Calculated properties

Formula; Symmetry; Case; Functional; Remark; Result
freestanding (100)-oriented Hf0.5Zr0.5O2 thin film 6 cation layers thick, cut from the ferroelectric orthorhombic Pca2_1 phase; -; c-axis polar, Hf and Zr planes alternating, 1×2 supercell, no adsorbates, 2 In replacing Hf plus 1 O vacancy per 51 Å² cell, dopants in the mid-film layers; r²SCAN+rVV10; "not checked against measurements; the doped film is only metastable; includes a rearrangement of a face; its sign can depend on which middle layer the dopants took"; doping-induced change in the vacuum-level step (face with the higher undoped vacuum level minus face with the lower) -0.38 eV
hydrogen-passivated (2×1) reconstruction of the germanium (001) surface, outside the reaction site; -; reaction Si3H8(g) → Si3H7* + H* (dissociative adsorption) at the two atoms of one dimer (bare Ge and bare Ge), 2.56 nm² surface cell; r²SCAN+rVV10; not checked against measurements; "precursor-state adsorption energy before reaction (negative = bound) -0.59 eV; energy of reaction, from isolated reactants to product -1.98 eV"
bare θ-TaN(0001), ending in Ta; -; ordered monolayer of the amine C12H27N (R-NH2 → RNH2*, R = dodecyl), 5.38 molecules per nm², 2 per cell; optB88-vdW on rev-vdW-DF2 geometries; "not checked against measurements; the uncoated surface has a lower, rebuilt form"; reaction energy per molecule relative to the uncoated surface and gas-phase molecules (negative = favorable) -2.35 eV
fluorinated MgO(111), with 13.1 bridging F per nm²; -; recoil ejection of MgF from the surface, kick along the outward normal to the group MgF as a whole with ligands that it shared with its neighbours, which has 3 Mg-O, 2 Mg-F and 2 F-Mg bonds to the surface and whose Mg lies 0.96 Å below the highest atom, 0.91 nm² cell at 0 K; r²SCAN molecular dynamics; "not checked against measurements; it probably comes clear as an ion, and the cost of making it neutral is counted"; kinetic energy left in the outward centre-of-mass motion of MgF once free of the surface, estimated for a recoil of 14.01 eV 0.20 eV
vapor-phase ligand metathesis of RuOF4 with SiH2Cl2 giving RuH(O)F3 and SiHCl2F; -; -; CCSD(T)//ωB97X-D3(BJ); "not checked against measurements; its basis overbinds saddles with such heavy atoms, so the barrier is probably too low"; ΔH‡ (298 K, singlet path, vs. separated reactants) 42.0 kJ mol⁻¹
FE KNbO3 (tetragonal, P4mm, (001) orientation) between the Ru-terminated faces of two RuAl(001) electrodes shorted together; -; 16-cation-plane film, NbO2-terminated at the bottom and KO-terminated at the top, RuAl (CsCl type) strained to the film in-plane lattice, sharp interfaces, single domain, polarization down, away from the top electrode; r²SCAN+rVV10; not checked against measurements; bulk value of the average out-of-plane cation–anion polar shift 0.14 Å
elementary reaction Co(acac)3(ads) + O(ads) → Co(CH3C(O)CHC(CH2)O)(acac)2(ads) + OH(ads) on the Co(0001) surface; -; acac: acetylacetonate; harmonic transition-state theory on rev-vdW-DF2; "this method missed its lab check on barriers; the barrier may be far too high, as the path may not begin at the reactant's lowest pose; only an estimate, as no saddle converged"; "log10 of the forward reaction rate per site in s⁻¹ at unit coverages and 200 °C 3.2; log10 of the forward reaction rate per site in s⁻¹ at unit coverages and 300 °C 4.9; log10 of the forward reaction rate per site in s⁻¹ at unit coverages and 400 °C 6.1; log10(k_rev/s⁻¹) at 300 °C, per site at unit coverages 5.2"
Sb/InAs(110) (single adatom, bare surface); -; -; transition-state theory on r²SCAN+rVV10; "this method missed its lab check on barriers; a lower route may have been missed; the prefactor is assumed, and may be tenfold off"; "surface-diffusion hop rate per path, lowest-barrier direction, 25 °C 2e+06 s⁻¹; surface-diffusion hop rate per path, lowest-barrier direction, 100 °C 3.5e+07 s⁻¹; surface-diffusion hop rate per path, lowest-barrier direction, 250 °C 8.9e+08 s⁻¹; surface-diffusion hop rate per path, lowest-barrier direction, 400 °C 5.4e+09 s⁻¹"
silicon (100) surface in the 2×1 reconstruction with one chlorine atom at each end of every dimer; -; etch step (*Si)2(*SiCl)SiCl + ClF(g) → (*Si)2SiClF + *SiCl2 (ClF breaking the Si-Si dimer bond), 1.18 nm² surface cell; rev-vdW-DF2//r²SCAN+rVV10; "r2SCAN+rVV10 missed its lab check on barriers; a lower path may exist; for an etchant aimed at that atom, though a free one may go elsewhere; the molecule's second half may instead land elsewhere or escape"; reverse barrier 3.83 eV
hafnon (HfSiO4); -; Hf-site Sb, net spin moment: 1 μB for charge -4, 0 μB for charge -5; r2SCAN; "one charge is never the lowest (negative U); it has rearranged away from the named sites; an unsure charge correction; such values missed their lab check"; "E(q = -4, Req of q = -5) − E(q = -4, Req of q = -4) 1.27 eV; Huang-Rhys parameter for charge state -4, from the relaxed geometry of charge state -5 37; effective mode energy in charge state -4, one-dimensional -4/-5 configuration coordinate 29 meV; E(q = -5, Req of q = -4) − E(q = -5, Req of q = -5) 1.16 eV; Huang-Rhys parameter for charge state -5, from the relaxed geometry of charge state -4 33; effective mode energy in charge state -5, one-dimensional -4/-5 configuration coordinate 28 meV"
bare monoclinic HfO2 (-111) slab; -; "band of the C-H stretch of CH3 bonded to N (the higher in wavenumber of 2 such; one mode per cell) at the reacting site after the step SiMe2(NMe2)2 → SiMe2(NMe2)* + NMe2*, cell area 1.3 nm²"; PBEsol; "such values missed their lab check in r2SCAN+rVV10; the product may have lower forms"; harmonic vibrational wavenumber ν̃ 3032 cm⁻¹
β-Si3N4(0001) surface with 6.0 F and 6.0 NH per nm²; -; "C atom (in C2H6N; bonded to 3 H and N; one of 2 alike) of reacted Zr(NMe2)4 (split into C6H18FN3Zr (with F from the slab, with no bond to the surface) and C2H6N (on Si)), θ = 0.67 nm⁻²"; HSE06 ΔSCF on r²SCAN+rVV10 geometries; "its lab check passed, but had no case like this; other products may be lower"; C 1s binding energy (referenced to the vacuum level of the adsorbate-free surface, calibrated to one measured line) 290.84 eV
the reaction CH3CH2O* → CH3CHO* + H* on Ni(111); -; -; RPBE//rev-vdW-DF2; not checked against measurements; energy change of the surface reaction, each species adsorbed on its own 0.42 eV
t-ZrO2; -; Fe interstitial; HSE06; "a lower state may be missing; a further charge may be stable; this method missed its lab check"; lowest stable charge state -2 e
rhenium adatom on platinum (111); -; no chemical reaction with the support; PBEsol; the same calculation in r2SCAN+rVV10 missed its lab check; E_bind vs. free atom (> 0 if bound) 5.79 eV
3C-SiC; -; C-site vacancy, net spin moment: 1 μB for charge +1, 0 μB for charge 0; DD-r²SCAN; "a lower electronic state was found; such values missed their lab check"; full width at half maximum of the emission band at 0 K for hole capture at charge 0 0.44 eV
reaction Ru(CH3)Cp(CO)2* + O* → Ru(cyclo[CCHCHCHCH])(CH3)(CO)2* + OH* on Ru(0001) precovered with 10.1 O per nm²; -; surface cell area 1.59 nm²; rev-vdW-DF2; this method missed its lab check on clean surfaces' barriers; reaction barrier referenced to the separately adsorbed reactants 1.34 eV
reaction HI* → H* + I* on Rh(111) precovered with 1.9 acac per nm²; -; 1.57 nm² cell, acac: acetylacetonate; r²SCAN+rVV10//rev-vdW-DF2; "the same calculation in rev-vdW-DF2 missed its lab check on clean surfaces' barriers; the saddle is mainly another motion than the bond's breaking; the slab's lower magnetic state isn't used"; "activation energy (Ea) relative to the adsorbed reactant state 0.04 eV; activation energy of the reverse reaction from the separately adsorbed products 2.28 eV"
antipolar Pbca phase of ZrO2 with La and W substituted on 12.5% and 6.25% of the cation sites, respectively; -; fully relaxed, single Zr26La4W2O64 SQS; r2SCAN; not checked against measurements; "shortest pseudocubic lattice parameter 5.133 Å; middle pseudocubic lattice parameter 5.170 Å; largest pseudocubic lattice parameter 5.331 Å"
Pd_6 cluster on α-cristobalite SiO2(101) functionalized with F at 4.9 per nm²; -; energetically best mounded or standing shape; r²SCAN+rVV10; -; "shortest Pd-Pd distance in the cluster 2.54 Å; shortest distance to a surface O atom 2.37 Å; Q_Bader of the cluster 0.10 e; total Hirshfeld spin moment of the cluster 2.1 μB; adhesion energy of the cluster to the support, without cluster relaxation energy (positive = attractive) 1.08 eV"
ordered Mg0.25Zn0.75Se; P-43m; Se-site B, chemically ordered alloy, growth conditions giving the lowest formation energy, Δμ(B) = -0.01 eV, Δμ(Se) = -1.7 eV with respect to elemental B and Se; r²SCAN with HSE06 band edges + a polaron self-interaction correction; not checked against measurements; "defect formation energy ΔHD,q (q = 0, EF = EV) 4.38 eV; formation energy ΔEf with the Fermi level at the center of the bandgap 4.38 eV"
clean Cu(100) surface; -; "surface Cu atom (bonded to 8 Cu, and to Si of the adsorbate; level with the adsorbate-free surface's top heavy atom) beside reacted SiCl4 (split into Cl3Si (on Cu) and Cl (on Cu)), θ = 0.99 nm⁻²"; RPBE ΔSCF on r²SCAN+rVV10 geometries; "its lab check passed, but had no case like this; other products may be lower"; "EB(Cu 2p3/2) (EF = 0, calibrated to one experimental line) 933.15 eV; ΔEB(Cu 2p3/2) relative to the substrate line 0.34 eV"
SiH(CH3)3 adsorbed on Mo(110) with a precoverage of 4.5 N(CH3)2 nm⁻²; -; surface cell area 1.12 nm²; r²SCAN+rVV10//rev-vdW-DF2; "the same calculation in rev-vdW-DF2 missed its lab check on clean surfaces; an adsorbed state may be short-lived; it may split as it lands"; change in adsorption energy relative to the clean surface (positive = weaker binding) 0.17 eV
interstitial carbon at the Σ3 symmetric tilt grain boundary with (112) boundary plane and [1-10] tilt axis in fluorite CoSi2; -; A = 1.04 nm² per solute; PBEsol; "not checked against measurements; it's nearly two separate defects in one place"; segregation energy from its most stable form, which pushes one Co off its site into an interstice, in bulk CoSi2 (negative if bound) (most stable site) -0.59 eV